Calculated properties

[PET-OMat-S (machine-learned potential)] Zr5Al in Cmmm: compression modulus = 86 GPa
[HSE06 hybrid DFT] AgHg2BSe4 in I-4, -1.6% (001) biaxial strain: volume per atom = 23.8 Å^3/atom
[PET-OMat-S (machine-learned potential)] Ba2SrMnReO8 in R3m: highest zone-center phonon frequency of the computed cell = 885.6 cm^-1
[GGA-PBEsol] NaCuS in P6_3/mmc (remark: without LO-TO splitting): top zone-centre optical mode = 283 cm^-1
[r2SCAN meta-GGA] WMo3 in Immm (remark: without LO-TO splitting): top zone-centre optical mode = 268 cm^-1
[DD-r²SCANH] Ca2MgTe2S in Immm: calculated bandgap = 3.31 eV
[GGA-PBEsol] hafnium(IV) silicate (HfSiO4) in I4_1/amd, +1% (001) biaxial strain: strain energy E_s = 2.623 meV/atom, ⟨σ_∥⟩ (tension positive) = 3.822 GPa
[DFT-LDA] VNi in P4/mmm (remark: without LO-TO splitting): top zone-centre optical mode = 290 cm^-1
[HSE06 hybrid DFT] BaMnSO in P21/m: calculated bandgap = 3.15 eV
[r²SCAN+D3(BJ)-ATM] silver tetracyanoborate (AgBC4N4) in P-43m: lowest optical phonon frequency at Γ (imaginary shown as negative) = 27.55 cm^-1, one-third of the trace of the high-frequency dielectric tensor = 2.459, polarization-averaged long-wavelength refractive index = 1.568, linear birefringence (e-ray index minus o-ray index) = 0.000
[r2SCAN meta-GGA] ScRhCuSi2 in I-4m2: D(E) averaged from about 0.2 eV below to about 0.2 eV above E_F = 0.598 states/eV per atom, intraband plasma frequency ω_p (isotropic average) = 4.867 eV, intraband plasma frequency ω_p (E ∥ ab) = 4.152 eV, Drude plasma frequency for light polarized along c = 6.050 eV, direction-averaged resistivity scaling figure of merit (ρ_0λ) = 10.68 10⁻¹⁶ Ω m², product of resistivity and electron mean free path in the ab plane = 14.17 10⁻¹⁶ Ω m²
[HSE06 hybrid DFT] Sr6SiGeO2 in Imm2, at 0.5 GPa: volume per atom = 25.5 Å^3/atom
[GGA-PBEsol] ReFeB2 in Amm2 (remark: without LO-TO splitting): top zone-centre optical mode = 751 cm^-1
[HSE06 hybrid DFT] MgFeF6 in R-3, +2.4% biaxial strain in (0001), no Poisson relaxation: maximum local spin moment = 3.579 μB
[DFT-LDA] VCoSi in F-43m: calculated direct band gap = 0.956 eV
[HISS] CsRbCaBrI3 in Imm2: calculated bandgap = 5.22 eV